DFT results

Crystal, Space group, Functional, Splitting of the top two valence bands [eV]
Ba3La2MoO9, P-3m1, DFT (r2SCAN), 0.00
CaSr2AsCl3, "P4/mmm, No. 123", r²SCAN+rVV10, 0.00
TaK3S4, "Pnma, No. 62", r²SCAN+rVV10, 0.04
CeH2CP2O6, "C2/m, No. 12", r²SCAN+U, 0.00